Task: estimate the DD-PBE0 on HSE06 geometries result for a complex of La substituting for Al and a Cu interstitial in alpha-Al₂O₃ [R3̄c] (charge +3, spin 1, about C1 symmetry, nucleus: O with 1 Cu at 1.87 Å, 3 Al at 1.89 to 2.11 Å and 1 La at 2.53 Å, 1.87 Å from the atom with the most spin).
Answer: isotropic hyperfine parameter a for ¹⁷O -20.2 MHz, uniaxial hyperfine constant b of the oxygen-17 nucleus (A∥ = a + 2b) -17.4 MHz, ¹⁷O quadrupolar coupling constant CQ -3.92 MHz and spin-up minus spin-down electron count in the atom's Voronoi cell 0.185 electrons

Q: What does r²SCAN on HSE06 geometries give for Te substituting for O in monoclinic HfO₂ (charge +1, spin 1/2, on the O site with 3 Hf at a mean 2.08 Å, about C1 symmetry, nucleus: O with 4 Hf at 2.08 to 2.33 Å, 2.84 Å from the atom with the most spin) (remark: this charge is never the stable one; in a test radical the isotropic part was over 25% off the all-electron value)?
A: The isotropic hyperfine parameter a for ¹⁷O is -10.2 MHz and the uniaxial hyperfine constant b of the oxygen-17 nucleus (A∥ = a + 2b) is -2.28 MHz.